freestanding Al2O3 thin film with (100) surfaces and 6 cation layers derived from the bulk θ structure (C2/m), planes indexed in a 11.8 Å × 2.9 Å × 5.6 Å cell, no surface passivation, after in-plane cell relaxation, using pre-relaxation areas / HSE06 on r2SCAN+rVV10 geometries (remark: not checked against measurements; the k-mesh can miss a band edge) / ionization energy averaged over both surfaces 7.96 eV / electron affinity χ (two-surface average) 1.66 eV / calculated energy gap (counting any surface states) 6.30 eV
InGaZnO4 (indium gallium zinc oxide) (space group P2/m), vacancy on the O sublattice neighboring a Li-for-Zn substitution (V_O–Li_Zn), with an ordered cation distribution, O site with local environment 3 In + 1 Zn, mean neighbour distance 2.12 Å, net spin moment 0 μB when the charge is +1 and 1 μB when it is 0, in a metastable geometry when it is +1 / HISS (remark: one charge is never the lowest (negative U); from an extrapolated curve; such values missed their lab check) / E(q = 0, Req of q = +1) − E(q = 0, Req of q = 0) 0.97 eV / Huang–Rhys factor S for relaxation in charge state 0 from the geometry of charge state +1 39
ZrSi2 (zirconium silicide) (space group Cmcm), substitutional Zr on the Si sublattice paired with a single Si vacancy / PBEsol + transition-state theory with r2SCAN vibrations (remark: the same calculation in r2SCAN missed its lab check on diffusion in compounds) / log₁₀ of the defect's own diffusivity parallel to c (cm²/s, not multiplied by defect concentration) at 300 °C -19.8
clean ruthenium (0001) surface, reaction HfCp(NMe2)3 → C11H22HfN3* + H* (by C-H scission; HfCp(NMe2)3 = (cyclopentadienyl)tris(dimethylamido)hafnium) at a full inhibitor layer of acetic acid (bound by AcOH → C2H3O2* + ½ H2; 7.6 per nm²), slab cell with a surface area of 1.57 nm² / optB88-vdW//r2SCAN+rVV10 (remark: not checked against measurements; from a constrained structure, not a true saddle; the inhibitors move aside, over an unknown barrier) / TS energy relative to separated reactants 4.03 eV / transition-state energy relative to the adsorbed state 4.80 eV / transition-state energy difference between the inhibited and uninhibited surfaces (inhibited − uninhibited, each at its best site) 6.20 eV
stack of pseudomorphic GaP on Si(001), interface no. 2 / HISS (remark: the same calculation in HSE06 missed its lab check) / valence band offset (VBM of Si less that of GaP) 0.78 eV
gas-phase dissociation InMeI → InMe + I / ωB97M-V//ωB97X-D3(BJ) (remark: not checked against measurements) / dissociation energy at 0 K 1.59 eV
gaseous Mo(NtBu)Me2, name: (tert-butylimido)dimethylmolybdenum / ωB97M-V//ωB97X-D3(BJ) (remark: not checked against measurements) / vertical ionization energy 7.67 eV / adiabatic IP 6.39 eV / vertical EA 0.69 eV
regular Zr-O bond near the a-ZrO2/a-SiO2 interface, 2.1 Å into the amorphous ZrO2 from interface 1, total charge 0, reaction: Zr-O + H2O → Zr-OH + H-O / DFT-HSE06 (remark: one path at one site in one model; the bonds that change differ from those named; an end point may not be fully relaxed; may include a change elsewhere in the stack; more than one step, with one saddle converged; not checked against measurements) / transition-state energy relative to the isolated neutral site and gas-phase H2O 1.61 eV
gas-phase reaction AgCl(N2) → AgCl + N2 / ωB97M-V//PBE0-D3(BJ) (remark: not checked against measurements) / bond dissociation enthalpy (BDE) at 298 K 41.1 kJ mol⁻¹ / ΔG (298 K, 1 bar) 3 kJ mol⁻¹ / ΔG (500 K, 1 bar) -24 kJ mol⁻¹ / ΔG (700 K, 1 bar) -51 kJ mol⁻¹
In-Ga-O in the amorphous phase (In:Ga at. ratio 1:5), O atom (bonded to 1 In and 2 Ga; 3.62 Å from the defect) at interstitial H (charge +1; as a hydroxyl; nearest metals Ga at 2.3 Å, Ga at 2.4 Å, Ga at 2.5 Å, In at 3.1 Å and In at 3.2 Å) / LAK on r2SCAN geometries (remark: such values missed their lab check; a learned potential made the glass) / ¹⁷O C_Q 5.25 MHz
the reactant complex of the gas-phase reaction HfCp2Cl2 + SiF(OH)(OSiH3)2 → Hf(OSiF(OSiH3)2)Cp2Cl + HCl, singlet; second reactant: a molecular model of a silanol beside a fluoride; surface modeled: silica / PBE0-D3(BJ)//ωB97X-D3(BJ) (remark: not checked against measurements) / enthalpy change from the free reactants at 298 K -43.4 kJ mol⁻¹
amorphous InGaZnO_x (In/Ga/Zn molar ratio 4/2/3), O atom (bonded to 3 In; 2.13 Å from the defect) at interstitial H (charge -1; as a hydroxyl; nearest metals In at 2.6 Å, In at 2.7 Å, In at 3.0 Å, Zn at 3.0 Å and In at 3.2 Å) / DFT-r2SCAN (remark: not checked against measurements; a learned potential made the glass; metals trap two of the electrons, and in HSE06 such forms are almost never as stable as charge +1; without the cell's charged background, about 0.2 eV higher per unit of positive charge; with the core hole its sign may differ) / initial-state chemical shift of the O 1s binding energy from its mean in the defect-free film -0.13 eV / initial-state ΔBE(O 1s) vs. the same atom without the defect 0.15 eV
amorphous In-Ga-Zn oxide (In:Ga:Zn = 2:1:1), O atom (neighbours Ga at 1.90 Å (which has 4 O), In at 2.11 Å (4 O), In at 2.17 Å (5 O); 2.44 Å from the defect) at an O vacancy (charge +1; the missing O was bonded to 3 In and 1 Zn; nearest metals In at 2.1 Å, Zn at 2.2 Å, In at 2.3 Å, In at 2.5 Å and Ga at 3.3 Å) / DFT-r2SCAN (remark: a learned potential made the glass; it may ionize in a larger cell; this form is never the stable one in HSE06) / local s spin magnetization inside the PAW sphere 0.010 electrons / p contribution to the atom's net spin in its projector augmented-wave (PAW) sphere 0.022 electrons
the reaction H2O* + I* → HI* + OH* on Si-terminated hexagonal MoSi2(10-11) / harmonic transition-state theory on optB88-vdW//rev-vdW-DF2 (remark: the same calculation in rev-vdW-DF2 missed its lab check on barriers; the surface itself rearranges) / log10 k_fwd (s⁻¹ per site, unit coverages) at 200 °C 6.7 / log10 k_fwd (s⁻¹ per site, unit coverages) at 300 °C 7.7 / log10 k_fwd (s⁻¹ per site, unit coverages) at 400 °C 8.4
bixbyite Y2O3, H at an interstitial site neighboring H at an interstitial site (H_i–H_i), charge 0, atom: Y with 6 O at 2.23 to 2.36 Å and 1 H at 2.36 Å, 2.4 Å from the defect / HSE06 ΔSCF on r2SCAN geometries (remark: such values missed their lab check, which had only other elements) / ΔEB(Y 3d) relative to the same site in the perfect lattice 0.14 eV / Y 3d binding energy minus its site-averaged value in the defect-free lattice 0.11 eV
gaseous CN, name: cyano radical / ωB97M-V//ωB97X-D3(BJ) (remark: may be wrong, to judge by measurements) / adiabatic electron affinity 4.18 eV